Formula; Symmetry; System; Functional; Remark; Result
TaW3Se6Te2; Pmm2; Bi replacing Se (site 1 of 3), with 8.33% bismuth; HSE12s; -; density of states within about 0.4 eV of the Fermi energy 0.334 states/eV per atom
Zr3Pd3NiAs4; Pm; -; DFT (PBEsol); -; density of states within about 0.4 eV of the Fermi energy 0.323 states/eV per atom
CuAg2O; C2/m; -; HSE06 hybrid DFT; -; "density of states within about 0.4 eV of the Fermi energy 0.115 states/eV per atom; Ag3O–Cu3O mixing energy (P-31m endmembers as reference) 10.24 meV atom⁻¹"
Ti2CSn; C2/m; -; DFT-LDA; -; density of states within about 0.4 eV of the Fermi energy 0.606 states/eV per atom
TiNbMo2; F-43m; -; DFT (PBEsol); -; density of states within about 0.4 eV of the Fermi energy 1.102 states/eV per atom
Sn3PtS5Te3; Cm; neutral S vacancy (site 5 of 5), cell size N_atoms = 24; r²SCAN+D3(BJ); -; density of states within about 0.4 eV of the Fermi energy 0.213 states/eV per atom
WAs2; C2/m; Fe substituting for W, 1 in 12; HSE06 hybrid DFT; -; density of states within about 0.4 eV of the Fermi energy 0.232 states/eV per atom
GdPdCd; P31m; Ag replacing Pd (next to 6 Cd and 3 Gd), substituted fraction x = 1/9; r2SCAN meta-GGA; -; "density of states within about 0.4 eV of the Fermi energy 0.630 states/eV per atom; degree of spin polarisation around E_F 7.75 %; total spin moment m_s of the cell 67.21 μB; maximum local spin moment 6.901 μB"
Rh2Al5; P6_3/mmc; Co replacing Rh (9-fold site), substituted fraction x = 1/8; mTASK; -; density of states within about 0.4 eV of the Fermi energy 0.139 states/eV per atom
Pd5Ag7; C2/m; -; optPBE-vdW; -; density of states within about 0.4 eV of the Fermi energy 0.458 states/eV per atom
Y2Ni3TiGe4; C222; Si replacing Ge (site 1 of 3), substituted fraction x = 1/12; r2SCAN meta-GGA; -; density of states within about 0.4 eV of the Fermi energy 0.449 states/eV per atom
YbBi2O4I; P4/mmm; neutral O vacancy, cell size N_atoms = 32; DFT (PBEsol); -; density of states within about 0.4 eV of the Fermi energy 2.307 states/eV per atom
La3YBi3Sb; Amm2; -; DFT (PBEsol); -; "density of states within about 0.4 eV of the Fermi energy 0.200 states/eV per atom; La3YSb4–La3YBi4 mixing energy (Cmmm endmembers as reference) 2.024 meV atom⁻¹"
Hf3Ta4C7; P1; -; r2SCAN meta-GGA; -; density of states within about 0.4 eV of the Fermi energy 0.245 states/eV per atom
CePd2Zn3; P6/mmm; Ni replacing Zn, substituted fraction x = 1/18; DFT-LDA; -; "density of states within about 0.4 eV of the Fermi energy 1.985 states/eV per atom; degree of spin polarisation around E_F 11.61 %; total spin moment m_s of the cell 1.293 μB; maximum local spin moment 0.503 μB"
YSc2AlC; P4/mmm; Zr substituting for Y, 1 in 8; DFT (PBEsol); doubtful: the average over energy may be far from the value at the Fermi level itself, and can even change the other way; density of states within about 0.4 eV of the Fermi energy 0.380 states/eV per atom
BaMgAg2In2; C2/m; -; DFT-LDA; -; density of states within about 0.4 eV of the Fermi energy 0.506 states/eV per atom
Ti8Ta8C15N; Fmm2; -; r2SCAN meta-GGA; -; density of states within about 0.4 eV of the Fermi energy 0.269 states/eV per atom
Nb4CuSi; P4/mcc; Au replacing Cu, substituted fraction x = 1/4; DFT (PBEsol); -; density of states within about 0.4 eV of the Fermi energy 0.878 states/eV per atom
PtPd2Te6; P-3m1; Br replacing Te (site 2 of 3), substituted fraction x = 1/24; r²SCAN+SOC; -; density of states within about 0.4 eV of the Fermi energy 0.450 states/eV per atom
Rh4SiP; R-3m; Sb replacing P, substituted fraction x = 1/4; HSE06 hybrid DFT; -; density of states within about 0.4 eV of the Fermi energy 0.368 states/eV per atom
ZrTiTa2Si8; Pmm2; Hf substituting for Ta (site 2 of 2), 1 in 8; r²SCAN+SOC; -; density of states within about 0.4 eV of the Fermi energy 0.366 states/eV per atom
Ru8PtRh3; C2; two widely spaced dopants; r2SCAN meta-GGA; -; "density of states within about 0.4 eV of the Fermi energy 1.002 states/eV per atom; pair interaction energy (negative = attractive) 0.125 eV"
ordered SrPd2Ge1.5Si0.5; P-4m2; neutral Sr vacancy, cell size N_atoms = 30; r2SCAN meta-GGA; -; density of states within about 0.4 eV of the Fermi energy 0.498 states/eV per atom
In6Al5GeP10Sb2; P3m1; middle one of the dopant pairs; HSE06 hybrid DFT; -; density of states within about 0.4 eV of the Fermi energy 0.097 states/eV per atom
Ti2InN; R3m; neutral B interstitial, cell size N_atoms = 28; DFT (PBEsol); -; density of states within about 0.4 eV of the Fermi energy 0.521 states/eV per atom
ordered Zr0.5Ti1.5VSi3; Pm; neutral N interstitial, cell size N_atoms = 24; r²SCAN+SOC; -; density of states within about 0.4 eV of the Fermi energy 0.584 states/eV per atom
Ba3Fe2SnO9; P4/mmm; Zn replacing Fe, substituted fraction x = 1/4; DFT (PBEsol); -; "density of states within about 0.4 eV of the Fermi energy 0.231 states/eV per atom; total spin moment m_s of the cell 10.01 μB; maximum local spin moment 2.601 μB"
CaIrInGa2Al; Pmma; Na replacing Ca, substituted fraction x = 1/4; r²SCAN+rVV10; -; density of states within about 0.4 eV of the Fermi energy 0.275 states/eV per atom
tetragonal yttrium disilicide; -; Ag replacing Y, with 10% silver; DFT (PBEsol); -; density of states within about 0.4 eV of the Fermi energy 0.427 states/eV per atom
Ti2Mo3Si4; P21/c; As substituting for Si (next to 4 Mo, 1 Si and 4 Ti), 1 in 16; DFT (PBEsol); -; density of states within about 0.4 eV of the Fermi energy 0.722 states/eV per atom
YbCuAl2; C2/m; neutral Al vacancy, cell size N_atoms = 36; HISS; -; density of states within about 0.4 eV of the Fermi energy 0.322 states/eV per atom